Task: estimate the HSE06 result for a scandium dopant on a titanium site (Sc_Ti) (14-fold site) in trigonal Ti10Sn7 [P-31m] (sublattice concentration 1/20).
Answer: near-Fermi-level density of states (DOS, window half-width ≈ 0.4 eV) 0.590 states/eV per atom

Task: estimate the HSE06 result for cubic Ta3Mo5 [Im-3m].
Answer: near-Fermi-level density of states (DOS, window half-width ≈ 0.4 eV) 0.491 states/eV per atom

Q: What does r²SCAN give for rhombohedral ordered Hf0.5Zr1.5CrMn3 [R3m] (remark: doubtful)?
A: The near-Fermi-level density of states (DOS, window half-width ≈ 0.4 eV) is 0.658 states/eV per atom, the spin polarization near the Fermi level is 1.70 % and the max. atomic spin moment ms is 2.176 μB.

Q: What does r²SCAN give for P substituting for N (site 6 of 7) in Nb2Mo6CN7 [P3m1] (14.3% P)?
A: The near-Fermi-level density of states (DOS, window half-width ≈ 0.4 eV) is 0.351 states/eV per atom.

Q: What does HSEsol give for neutral aluminum on the copper site (Al_Cu) (site 1 of 2) in monoclinic CaCu6Al6 [C2/m] (simulation box of 26 atoms)?
A: The near-Fermi-level density of states (DOS, window half-width ≈ 0.4 eV) is 0.208 states/eV per atom.

Task: estimate the r²SCAN result for a sodium dopant on a tungsten site (Na_W) in tetragonal tungsten digermanide [I4/mmm] (sublattice concentration 1/9).
Answer: near-Fermi-level density of states (DOS, window half-width ≈ 0.4 eV) 0.215 states/eV per atom

Q: What does HISS give for a neutral palladium vacancy (V_Pd) in rhombohedral Ca2Pd3Si [R-3m] (simulation box of 24 atoms)?
A: The near-Fermi-level density of states (DOS, window half-width ≈ 0.4 eV) is 0.212 states/eV per atom.

Task: estimate the GGA-PBEsol result for tetragonal VMo4Si10 [I4/mmm].
Answer: near-Fermi-level density of states (DOS, window half-width ≈ 0.4 eV) 0.212 states/eV per atom

Task: estimate the r²SCAN result for Co2AgCu [I4/mmm].
Answer: near-Fermi-level density of states (DOS, window half-width ≈ 0.4 eV) 0.582 states/eV per atom, spin polarization near the Fermi level -54.91 % and max. atomic spin moment ms 1.955 μB

Task: estimate the LDA result for Ba2Cu6P3 [P-62m].
Answer: near-Fermi-level density of states (DOS, window half-width ≈ 0.4 eV) 0.260 states/eV per atom

Task: estimate the HSE06 result for a neutral molybdenum vacancy (V_Mo) (site 3 of 3) in orthorhombic ordered W0.25Mo0.75C [Pmn2_1] (simulation box of 32 atoms).
Answer: near-Fermi-level density of states (DOS, window half-width ≈ 0.4 eV) 0.175 states/eV per atom

Task: estimate the GGA-PBEsol result for hexagonal ScRuGa [P-62m].
Answer: near-Fermi-level density of states (DOS, window half-width ≈ 0.4 eV) 0.540 states/eV per atom

Q: What does GGA-PBEsol give for Nb substituting for Al in C11b Cr2Al [I4/mmm] (1 in 9)?
A: The near-Fermi-level density of states (DOS, window half-width ≈ 0.4 eV) is 0.780 states/eV per atom.

Q: What does GGA-PBEsol give for a neutral iridium vacancy (V_Ir) (6-fold site) in monoclinic Y3Ir7B2 [C2/m] (simulation box of 36 atoms)?
A: The near-Fermi-level density of states (DOS, window half-width ≈ 0.4 eV) is 0.711 states/eV per atom.

Task: estimate the vdW-DF-cx result for monoclinic ZnPt17Si9 [Cm].
Answer: near-Fermi-level density of states (DOS, window half-width ≈ 0.4 eV) 0.140 states/eV per atom

Task: estimate the TM result for an iron dopant on a platinum site (Fe_Pt) (next to 12 Pt) in cubic Pt7Cu [Fm-3m] (sublattice concentration 1/28).
Answer: near-Fermi-level density of states (DOS, window half-width ≈ 0.4 eV) 1.057 states/eV per atom, spin polarization near the Fermi level 0.50 % and max. atomic spin moment ms 3.146 μB